{"formula": "orthorhombic Nb3TaCN3", "sg": "#25", "case": "substitutional oxygen impurity at the nitrogen site (next to 2 Nb and 4 Ta), 16.7% O", "xc": "LDA", "density of states within about 0.4 eV of the Fermi level [states/eV per atom]": 0.249}
{"formula": "cubic Co3Fe5", "sg": "#229", "xc": "PBEsol", "remark": "doubtful", "density of states within about 0.4 eV of the Fermi level [states/eV per atom]": 0.611}
{"formula": "rhombohedral GeSb2Te4", "sg": "#166", "case": "neutral interstitial tellurium, 28-atom cell", "xc": "r2SCAN", "density of states within about 0.4 eV of the Fermi level [states/eV per atom]": 0.436}
{"formula": "RbAgF3", "sg": "Pm-3m", "xc": "r2SCAN+SOC", "density of states within about 0.4 eV of the Fermi level [states/eV per atom]": 0.281}
{"formula": "monoclinic Mo2AlW3N6", "sg": "#8", "case": "neutral vacancy on the nitrogen sublattice (next to 1 Al, 1 Mo and 4 W), 36-atom cell", "xc": "PBE", "density of states within about 0.4 eV of the Fermi level [states/eV per atom]": 0.344}
{"formula": "hexagonal RuReB4", "sg": "#187", "case": "substitutional manganese impurity at the ruthenium site, 1 in 4", "xc": "PBEsol", "density of states within about 0.4 eV of the Fermi level [states/eV per atom]": 0.209}
{"formula": "hexagonal ordered Ta0.2Nb0.8N", "sg": "#187", "xc": "MS2", "density of states within about 0.4 eV of the Fermi level [states/eV per atom]": 0.091}
{"formula": "monoclinic W3Ti3C5", "sg": "#8", "xc": "r2SCAN+SOC", "density of states within about 0.4 eV of the Fermi level [states/eV per atom]": 0.344}
{"formula": "trigonal Mo3TiC2N2", "sg": "#164", "case": "substitutional oxygen impurity at the carbon site, 12.5% O", "xc": "optB88-vdW", "density of states within about 0.4 eV of the Fermi level [states/eV per atom]": 0.386}
{"formula": "hexagonal close-packed Y", "xc": "r2SCAN", "density of states within about 0.4 eV of the Fermi level [states/eV per atom]": 1.637}
{"formula": "hexagonal Cu3Au", "sg": "#187", "xc": "PBEsol", "density of states within about 0.4 eV of the Fermi level [states/eV per atom]": 0.315, "shear modulus (Hill average) [GPa]": 46.31, "Young's modulus (Hill average) [GPa]": 126.9, "elastic constant C11 [GPa]": 235.5, "elastic constant C12 [GPa]": 152.8, "elastic constant C13 [GPa]": 110.5, "observed": "Cu3Au (fcc, Fm-3m): Young's modulus 114.74 GPa (polycrystal)"}
{"formula": "monoclinic In3ZrHf2C6", "sg": "#10", "xc": "MS2", "density of states within about 0.4 eV of the Fermi level [states/eV per atom]": 0.409}
{"formula": "Cu3Au-type Zn3Ti", "xc": "PBE", "density of states within about 0.4 eV of the Fermi level [states/eV per atom]": 0.734}
{"formula": "MgCuO2", "sg": "Amm2", "xc": "PBEsol", "density of states within about 0.4 eV of the Fermi level [states/eV per atom]": 0.376}
{"formula": "MoWTe2S2", "case": "two-dimensional (2D) nanosheet", "xc": "PBE", "density of states within about 0.4 eV of the Fermi level [states/eV per atom]": 0.258, "energy of mixing from WMoTe4 and WMoS4 as such sheets [meV/atom]": -73.63}
{"formula": "tetragonal Hf2SiAs3", "sg": "#115", "case": "substitutional zirconium impurity at the hafnium site, 25% Zr", "xc": "r2SCAN", "density of states within about 0.4 eV of the Fermi level [states/eV per atom]": 0.283}